According to vdW-DF-C09, Heusler ZrCo2Sn (space group Fm-3m) (remark: doubtful: the smearing may have much effect on the result) has a magnetization M of 0.4 Bohr magnetons per atom. When it is measured, the saturation moment per atom is 0.378 μB (L2_1).
At the LDA level, CdMnSeTe (space group R3m) (remark: not the ground state) shows a magnetization M of 1.2 Bohr magnetons per atom.
According to PBEsol, CoPtCu2 (space group Pmmm) has a magnetization M of 0.5 Bohr magnetons per atom.
According to LDA (VWN), MnPtPd2Fe4 (space group Pmmm) has a magnetization M of 1.9 Bohr magnetons per atom.
According to r2SCAN, Rb4Fe3HgF12 (space group R-3m) has a magnetization M of 0.6 Bohr magnetons per atom.
According to r2SCAN, TiBiFe2O6 (space group R3) has a magnetization M of 0.0 Bohr magnetons per atom.
According to PBE, Co2SnO4 (space group Imma) (on the lattice of Co2RuO4) (remark: doubtful) has a magnetization M of 0.8 Bohr magnetons per atom.
According to PBE, FeAs (space group Pnma) (on the lattice of FeP) has a magnetization M of 0.0 Bohr magnetons per atom.
According to LDA (VWN), FeCo2Pd (space group Pmm2) has a magnetization M of 1.6 Bohr magnetons per atom.
According to PBEsol, MnFeCo3Ni3 (space group P4mm) (uniaxial [001] strain of +4.5%, laterally clamped) has a magnetization M of 1.4 Bohr magnetons per atom.
According to PBEsol, EuGaAl3 (space group I-4m2) (+1% biaxial strain in the (001) plane) has a magnetization M of 1.4 Bohr magnetons per atom.
At the vdW-DF-cx level, V2MnFe (space group P4/mmm) shows a magnetization M of 0.1 Bohr magnetons per atom.
According to HSE06, HgCr2S4 (space group Fd-3m) has a magnetization M of 0.9 Bohr magnetons per atom. Measurements on HgCr2S4 (Fd-3m) find a saturation moment per atom of 0.764 μB (spinel).
According to PBEsol+U, KCoO2 (space group I-4) (+1.5% biaxial strain in the (001) plane, other dimensions held) has a magnetization M of 0.0 Bohr magnetons per atom.
At the RPBE level, WVSe4 (space group P2_1/c) (ferromagnetic (001) sheets with alternating magnetization) shows a magnetization M of 0.0 Bohr magnetons per atom.
At the PBE level, VNbO4 (space group Cmmm) (+1.5% (001) biaxial strain) shows a magnetization M of 0.3 Bohr magnetons per atom.